First-principles data

When SiHI2_ad on the Si termination of tetragonal MoSi2(112) already bearing I adatoms at an areal density of 5.6 nm⁻² (1.24 nm² surface supercell) is calculated with rev-vdW-DF2 (remark: the surface itself rearranges; the layer rearranges into a higher form than its reference, and a lower one may exist; the search may have missed a lower arrangement of the layer), the Bader net charge Q_ads is -0.09 e, the ΔWF on adsorption is -0.04 eV and the upper end of the adsorbate's harmonic vibrational spectrum is 2092 cm⁻¹.
We ran rev-vdW-DF2 on the reaction CH2C(O)CHCCH* → CH2C(O)CHCC* + H* on Al-terminated NiAl(100) and found that its carbon-hydrogen distance in the activated complex (bond being broken) is 1.76 angstrom, its ν_imag of the transition state (magnitude, slab frozen) is 708 cm⁻¹, its Q_ads^TS (Bader, net) is -3.25 e and its ΔZPE‡ (forward) is -0.13 eV.